crystal & space group & case & theory & remark & result \\
\hline
SiO$_{2}$ (amorphous, densified) & - & one Kr atom, most favorable site in one cell, center to nearest glass atom 2.97 Å before insertion, shortest contact after insertion 3.09 Å for Kr–O & PBE0-D3(BJ) on r2SCAN+rVV10 geometries & not checked against measurements; the glass is a bond-switching model & solution energy (from the free gas, negative if bound) -0.17 eV \\
trigonal tungsten semicarbide (W$_{2}$C) & P-31m, trigonal & Ag$_\text{C}$, lowest-energy inequivalent site, rich limits bounded by the elemental phases or spontaneous vacancy formation, competing compounds not considered & optB86b-vdW on r2SCAN geometries & not checked against measurements & solution energy (W-rich, Ag from bulk Ag) 5.86 eV; solution energy (C-rich, Ag from bulk Ag) 6.02 eV \\
an extra La atom in hydrogenated amorphous silicon, with 10% H & - & charge +3, Fermi level at mid-gap, mean over cells' lowest sites & r2SCAN+rVV10 on r2SCAN geometries & not checked against measurements; a learned potential made the glass; the glass settled further in some cells & solution energy (against bulk La) -1.11 eV; solution energy (against a free La atom) -5.33 eV \\
hexagonal tantalum disilicide (TaSi$_{2}$) & P6$_{2}$22, hexagonal & Li$_\text{Si}$ & optB86b-vdW on r2SCAN geometries & not checked against measurements & solution energy (against bulk Li and bulk Si) 0.77 eV \\
NiSi & Pnma & S trapped at a vacancy of Si, S next to 6 Ni and 2 Si, including the vacancy's formation, S taken from S2 gas, removed Si referred to the pure element & r²SCAN & not checked against measurements & solution energy (without zero-point energy) 0.49 eV; solution energy (with zero-point energy) 0.52 eV \\
tetragonal Nb$_{4}$N$_{3}$ & I4/mmm, tetragonal & W$_\text{i}$ & PBEsol on r2SCAN geometries & not checked against measurements & solution energy (against bulk W) 7.85 eV \\
an extra Rh atom in amorphous Ti35Al15N50 & - & relaxed from the largest voids, mean over sites & PBEsol on r2SCAN geometries & not checked against measurements; a learned potential made the glass & solution energy (against bulk Rh) 0.68 eV \\
cubic molybdenum (Mo) & Im-3m, cubic & C$_\text{i}$, C in its ground-state site, adjacent to 6 Mo, carbon reference state: diamond & r2SCAN+rVV10 on rescaled r2SCAN geometries & the same calculation in r2SCAN missed its lab check on heats of solution & solution energy (without zero-point energy) 1.46 eV \\
porous carbon-doped oxide (SiCOH) with a methyl-to-silicon ratio of 2:3 (Si$_{27}$C$_{18}$O$_{45}$H$_{54}$ supercell) & - & one NH3 molecule, lowest-energy solute site in one amorphous cell, centred 2.67 Å from the nearest atom of the solute-free host, minimum solute–host separation r(H–H) = 2.64 Å & rev-vdW-DF2 on r2SCAN+rVV10 geometries & not checked against measurements; the glass is a bond-switching model & solution energy (from the free gas, negative if bound) -0.33 eV \\
V2AlC & P63/mmc & Si on C's site & PBEsol on r2SCAN geometries & not checked against measurements & solution energy (against bulk Si and diamond) 3.96 eV \\
hexagonal niobium mononitride (NbN) & P-6m2, hexagonal & Co$_\text{i}$ & r²SCAN & not checked against measurements & solution energy (against bulk Co) 6.03 eV \\
amorphous-phase Ta$_{2}$O$_{5}$ & - & one He atom, most favorable site in one cell, center to nearest glass atom 3.16 Å before insertion, shortest contact after insertion 3.16 Å for He–O & r2SCAN on r2SCAN+rVV10 geometries & not checked against measurements; a learned potential made the glass & solution energy (from the free gas, negative if bound) -0.01 eV \\
cubic platinum dialuminide (PtAl$_{2}$) & Fm-3m, cubic & V_Al–O complex, O coordinated by 3 Al, one Pt displaced from its lattice site onto the Al sublattice, vacancy formation energy included, referenced to O$_{2}$ gas and elemental Al & r²SCAN & not checked against measurements & solution energy (without zero-point energy) -0.21 eV; solution energy (with zero-point energy) -0.19 eV \\
Rh & Fm-3m & Hf on Rh's site & optB86b-vdW on r2SCAN geometries & not checked against measurements & solution energy (against bulk Hf) -2.44 eV \\
cubic vanadium (V) & Im-3m, cubic & bound vacancy–hydrogen pair, H adjacent to 5 V, relative to the vacancy-free host and H$_{2}$ gas & r²SCAN & not checked against measurements; run without spin, though r2SCAN would give the crystal moments & solution energy (without zero-point energy) 1.81 eV; solution energy (with zero-point energy) 1.86 eV \\
an extra Ni atom in amorphous SiO2 & - & charge +1, Fermi level at mid-gap, mean over cells' lowest sites & HSE06 on r2SCAN geometries & not checked against measurements; a learned potential made the glass & solution energy (against a free Ni atom) -2.11 eV \\
RhAl & Pm-3m & interstitial C, most stable site, C next to 2 Al and 4 Rh, C taken from diamond & PBEsol on rescaled r2SCAN geometries & not checked against measurements & solution energy (without zero-point energy) 4.29 eV \\
Ti2N & P42/mnm & Co on Ti's site, rich limits set by the pure elements or spontaneous vacancies, ignoring other compounds & r²SCAN & not checked against measurements & solution energy (Ti-rich, Co from bulk Co) 2.61 eV; solution energy (N-rich, Co from bulk Co) 0.41 eV \\
WSi2 & I4/mmm & Li on Si's site & PBEsol on r2SCAN geometries & not checked against measurements; may not be converged with the cell's size & solution energy (against bulk Li and bulk Si) 0.93 eV \\
tetragonal copper dialuminide (CuAl$_{2}$) & I4/mcm, tetragonal & V_Al–B complex, B coordinated by 4 Al and 4 Cu, vacancy formation energy included, B from B$_{2}$H$_{6}$ releasing H$_{2}$, removed Al referenced to elemental Al & RPBE on rescaled r2SCAN geometries & not checked against measurements & solution energy (without zero-point energy) 2.10 eV; solution energy (with zero-point energy from r2SCAN) 1.74 eV \\
W & Im-3m & interstitial S, most stable site, S next to 6 W, S taken from H2S with release of H2 & RPBE on rescaled r2SCAN geometries & not checked against measurements & solution energy (without zero-point energy) 6.17 eV; solution energy (with zero-point energy from r2SCAN) 6.12 eV \\
extra Ca atom in organosilicate glass (SiCOH) with one methyl group to three Si & - & charge state +2, E$_{F}$ at midgap, averaged over the lowest-energy site of each cell & r2SCAN+rVV10 on r2SCAN geometries & not checked against measurements; the glass is a bond-switching model & solution energy (against bulk Ca) -1.58 eV; solution energy (against a free Ca atom) -3.82 eV \\
cubic tungsten mononitride (WN) & Pm-3m, cubic & Co$_\text{N}$, rich limits from the elemental reference phases or the onset of spontaneous vacancy formation, neglecting secondary compound phases & r²SCAN & not checked against measurements & solution energy (W-rich, Co from bulk Co) 1.70 eV; solution energy (N-rich, Co from bulk Co) 2.66 eV \\
tetragonal Ta$_{4}$N$_{3}$ & I4/mmm, tetragonal & Ni$_\text{Ta}$, ordered phase, most stable inequivalent site, chemical-potential limits set by the elemental phases or by vacancies forming spontaneously, no other compounds considered & r²SCAN & not checked against measurements & solution energy (Ta-rich, Ni from bulk Ni) 1.02 eV; solution energy (N-rich, Ni from bulk Ni) 0.73 eV \\